Computed values

- regular Ga atom (as a self-trapping site) near the interface of amorphous Al2O3 on amorphous InGa3Zn2O8, 4.1 Å into the amorphous InGa3Zn2O8 from interface 1, at a site bonded to 4 O, Fermi level at the VBM of amorphous InGa3Zn2O8: r2SCAN (remark: one site in one model; not checked against measurements) relative formation energy at q = 0, referenced to the neutral site as built 0.00 eV